entrance-channel complex of the gas-phase HfH$_{2}$I$_{2}$ + BH$_{3}$ → HfH$_{3}$I + BH$_{2}$I exchange reaction, in the singlet electronic state
functional: ωB97X-D3(BJ)
entropy at 298 K and 1 bar relative to the separated reactants: -146.2 J/(mol K)
Hf-B distance (additional bond between the two reactants): 2.27 Å
Hf-B Mayer bond order (additional bond between the two reactants): 0.56
Hf-H distance (additional bond between the two reactants): 2.09 Å
Hf-H Mayer bond order (additional bond between the two reactants): 0.32
H-B distance (additional bond between the two reactants): 1.25 Å

amorphous Ga-Zn-O with Ga:Zn = 1:5, O atom (bonded to 4 Zn; 2.51 Å from the defect) at an O vacancy with one H 2.8 Å away (charge -1; as H on metal; the missing O was bonded to 1 Ga and 2 Zn; the metals nearest to the vacant site are Zn at 1.5 Å, Ga at 1.6 Å, Zn at 1.9 Å, Zn at 3.2 Å and Zn at 3.5 Å)
functional: DFT-r2SCAN
remark: not checked against measurements; a learned potential made the glass; metals trap two of the electrons, and in HSE06 such forms are almost never as stable as charge +1; without the cell's charged background, about 0.2 eV higher per unit of positive charge; with the core hole its sign may differ
initial-state O 1s binding-energy shift (relative to its element's mean in the defect-free film): -0.29 eV
initial-state O 1s binding-energy shift (relative to the same atom without the defect): 0.17 eV

LuPdGe (space group No. 44), geometry optimized at the r²SCAN level, axis convention a < c < b
functional: LAK + Boltzmann transport with a constant mean free path
remark: the same calculation in r2SCAN missed its lab check; so anisotropic that a polycrystal's value can lie far from the mean
apparent carrier density from the size of the mean Hall coefficient at 295 K: 1.45 ×10²² cm⁻³
Hall mobility at 295 K per nm of mean free path: 1.64 cm²/(V s)

N migration toward the Al-terminated (110) face of Al$_{3}$Ti from below, 4 N* per cell, areal density 5.7 nm⁻², weakest-binding N emerging from its minimum-energy site ≤ 2.15 Å deep to its minimum-energy surface site, other N* staying adsorbed
functional: BEEF-vdW on rescaled rev-vdW-DF2 geometries
remark: not checked against measurements
overall barrier (without zero-point energy): 0.26 eV

bare Pt(111), O atom (bonded to H and C, and to Pt of the surface) of intact adsorbed MeOH, coverage 0.94 per nm²
functional: PBEsol ΔSCF on r2SCAN+rVV10 geometries
core-level O 1s binding energy (from the Fermi level, calibrated to one measured line): 532.53 eV

clean (0001) surface of cobalt, C atom (in CH3; bonded to 3 H, and to 3 Co of the surface) of the adsorbed product of the step AlMe3 → AlMe2* + Me*, 1.19 nm⁻² coverage
functional: r2SCAN ΔSCF on r2SCAN+rVV10 geometries
remark: not checked against measurements; the product may have lower forms
core-level C 1s binding-energy shift (relative to C bonded to 3 H and Al in gaseous AlMe3, after adding the adsorbate-free surface's work function): -0.72 eV
initial-state part of the C 1s shift (relative to C bonded to 3 H and Al in gaseous AlMe3, after adding the adsorbate-free surface's work function): 2.50 eV
final-state (screening) part of the C 1s shift (relative to C bonded to 3 H and Al in gaseous AlMe3, after adding the adsorbate-free surface's work function): -3.22 eV

clean InP(110) slab, N atom (in N2, which has no bond to the surface; bonded to N; one of 2 alike) of reacted N2O (split into N2 (with no bond to the surface) and O (on P)), 0.68 nm⁻² coverage
functional: HSE06 ΔSCF on r2SCAN+rVV10 geometries
remark: not checked against measurements; other products may be lower; less sure, as electrons probably drifted into a level that the hole pulls down; a charge-transfer final state, so the main line may lie higher
core-level N 1s binding-energy shift (relative to N bonded to N in gaseous N2O): -2.12 eV

diamond cubic Si (space group Fd-3m), Rh on Si's site, neutral, 1 unpaired electron, 1e20 defects/cm³
functional: r2SCAN + T-matrix and Boltzmann transport
remark: this method missed its lab check; leaves out scattering by the defect's spin or reorientation; rough, as its electronic state depends on the k-points
mean phonon-defect scattering rate from the force-constant change alone (1 THz): 2.3 ns⁻¹
mean phonon-defect scattering rate from the force-constant change alone (1.5 THz): 25 ns⁻¹
mean phonon-defect scattering rate from the force-constant change alone (2 THz): 380 ns⁻¹
mean phonon-defect scattering rate from the force-constant change alone (3 THz): 94 ns⁻¹
mean phonon-defect scattering rate from the force-constant change alone (4 THz): 100 ns⁻¹
mean phonon-defect scattering rate from the force-constant change alone (6 THz): 98 ns⁻¹

second TS in aqueous-phase acid hydrolysis of the Si-N linkage of the Si(NH$_{2}$)$_{3}$-NH$_{2}$ silicon nitride cluster by H$_{3}$O⁺, 1 further explicit water, etchant at 1 mol/L, associative path; at this point: 2 H transfers
functional: B3LYP-D4/C-PCM
Si-N distance (bond to the leaving group): 1.998 Å
magnitude of the imaginary frequency: 1223 cm-1

reaction of TaBr$_{5}$ with CH$_{3}$CH$_{2}$OH to form Ta(CH$_{3}$CH$_{2}$O)Br$_{4}$ and HBr in the gas phase
functional: transition-state theory with Eckart tunneling on r2SCAN-D4//ωB97X-D3(BJ)
remark: the same calculation in ωB97M-V missed its lab check on rates; overstated, as the saddle lies below the reactants
log10 of the rate constant in cm³ molecule⁻¹ s⁻¹ (100 °C, high-pressure limit): -12.1
log10 of the rate constant in cm³ molecule⁻¹ s⁻¹ (200 °C, high-pressure limit): -12.7
log10 of the rate constant in cm³ molecule⁻¹ s⁻¹ (300 °C, high-pressure limit): -13.0
log10 of the rate constant in cm³ molecule⁻¹ s⁻¹ (400 °C, high-pressure limit): -13.2

reaction Rh(CH2CHCH2)(CO)2* → Rh(CH2CHCH2)(CO)* + CO* on Si-terminated MnP-type RhSi(011) (axes b < a < c) precovered with 3.8 N(CH3)2 per nm², 1.58 nm² surface supercell
functional: rev-vdW-DF2
Rh-C distance in the transition state (breaking bond): 3.44 Å
magnitude of the transition state's imaginary frequency (rigid slab): 142 cm-1
net Bader charge on the adsorbate in the transition state: -1.48 e
zero-point correction to the forward barrier: -0.05 eV

a bilayer of HfSSe (Se-Hf-S from the bottom) on GaSe in AbbA CaB stacking, sites lettered from the bottom, anions in capitals, strained to a common lattice
functional: HSE06 on r2SCAN+rVV10 geometries
remark: not checked against measurements
valence band maximum relative to the vacuum above (at 0.17 of the way from Γ to K): -6.142 eV
share of the valence band maximum on layer 1 from the bottom: 86 %
share of the valence band maximum on layer 2 from the bottom: 14 %
conduction band minimum relative to the vacuum above (at M): -4.757 eV
share of the conduction band minimum on layer 1 from the bottom: 0.00 %
share of the conduction band minimum on layer 2 from the bottom: 100 %